crystal; space group; functional; result
PtRb5O2Se; P4/mmm; r2SCAN+rVV10; electron mass (in the ab plane) 27 m_e
Fe5V2SiB2; P4/mbm; r²SCAN; states at the Fermi level 0.28 per eV per atom
CuGa5; P21/m; r²SCAN; "mean Bader charge (Cu) -0.37 e; mean Bader charge (Ga) 0.07 e"
AgLa2O2; I4/mmm; r²SCAN; bulk modulus 61 GPa